Simulation summary

Li6YLuP4 [C2/m], on the lattice of Li6YLuAs4; PBEsol; lowest optical phonon at the zone centre (negative if imaginary) 78.93 cm⁻¹
InGaSb2 [P-4m2]; r2SCAN; volume 32.0 Å³/atom
L12 CrPd3, +2.25% shear strain between [110] and [001]; SevenNet-0 (machine-learned potential) (remark: not the ground state); energy relative to the unstrained cell 1.883 meV/atom; shear stress 1.784 GPa
SnZn4Se5 [Imm2]; MACE-MPA-0 (machine-learned potential) (remark: without LO-TO splitting); highest zone-center phonon 208 cm-1